CH3F* → CH3* + F* on the Mo/Si-terminated (110) surface of tetragonal MoSi2; r²SCAN+rVV10//rev-vdW-DF2 (remark: not checked against measurements); ΔE_rxn (species adsorbed separately) -1.35 eV
amorphous InGaZnO4, O atom (bonded to 3 In; 3.11 Å from the defect) (the lower in coupling of 2 such) at an O vacancy with one H 2.6 Å away (charge -1; as H on metal; the missing O was bonded to 1 In, 1 Ga and 1 Zn; the metals nearest to the vacant site are In at 1.5 Å, Ga at 1.6 Å, Ga at 2.6 Å, Ga at 3.5 Å and Ga at 3.6 Å); DFT (r2SCAN) (remark: such values missed their lab check; a learned potential made the glass; the structure isn't a minimum in HSE06; metals trap two of the electrons, and in HSE06 such forms are almost never as stable as charge +1); ¹⁷O NMR quadrupolar coupling parameter C_Q 4.87 MHz; η (EFG) 0.35
La-substituted polar orthorhombic Hf0.5Zr0.5O2 with La on 12.5% of cation sites and 3.12% of the O sites vacant to compensate it, -2% biaxial strain relative to the polar phase's (001) plane, lowest-energy orientation for this phase, one Hf14Zr14La4O62 SQS cell; r²SCAN+rVV10; effective coordination number of oxygen 3.2; average bond distance of O to its bonded neighbors 2.138 Å
free-standing (100) slab of nonpolar orthorhombic (Pbcn) ZrO2 with 6 cation layers, indices for (a, b, c) = (5.0, 5.6, 5.2) Å, 1 HF(ads) per 29 Å² on each side; r²SCAN+rVV10 (remark: not checked against measurements; the Pbcn crystal isn't quite a minimum); distance between cation planes 1 and 2, counting inward from the surface (average of top and bottom faces) 2.335 Å; distance between cation planes 2 and 3, counting inward from the surface (average of top and bottom faces) 2.603 Å; distance between cation planes 3 and 4, counting inward from the surface (average of top and bottom faces) 2.369 Å
short-circuited ZrB2(0001)/Ga0.67Sc0.33N(0001)/ZrB2(0001) capacitor with a wurtzite film and B-terminated electrodes, film thickness: 8 cation planes, alloy order: zigzag minority-cation chains, electrodes: AlB2-type ZrB2 strained to the film, interfaces: abrupt, single domain; r²SCAN+rVV10 (remark: the same calculation in HSE06 missed its lab check); electron Schottky barrier height with polarization pointing away from the interface 1.27 eV; electron barrier Φe at the interface with positive bound polarization charge 2.27 eV; hole Schottky barrier height with polarization pointing away from the interface 2.22 eV; Schottky barrier for holes ΦBp (P toward the contact) 1.23 eV
F absorbed interstitially just beneath the CoSi2(110) surface with Co/Si termination, most favorable subsurface site in the 2.15–4.3 Å depth range for the most weakly adsorbed atom at a coverage of 4.9 F atoms per nm² (4 per supercell), the rest left on the surface; BEEF-vdW on rescaled rev-vdW-DF2 geometries (remark: the same calculation in rev-vdW-DF2 missed its lab check on pure metals; metastable, as a structure with another adatom moved lies lower); relative energy (on-surface fluorine taken as zero) 3.34 eV
cubic BAs (space group F-43m), Sb on B's site, net spin 1 μB at charge +1 and 0 μB at charge 0; hybrid DFT (HSE06) (remark: such energies were too low in their lab check); Eem for electron capture at q = +1 (vertical, if radiative) 0.36 eV; E_abs for electron photoemission to the conduction band from q = 0 (vertical) 0.76 eV; Eem^vert (h⁺ capture, initial q = 0) 1.06 eV; vertical hole photoionization energy of the defect in charge state +1 1.47 eV
solute In atom at the (111) pure twist boundary (Σ7 CSL) in fcc Cu, solute on the roomiest Cu site, 1.16 nm² of boundary per solute atom; DFT (r2SCAN) (remark: this method missed its lab check); impurity segregation energy with respect to the substitutional position in bulk Cu (negative = attractive) -0.27 eV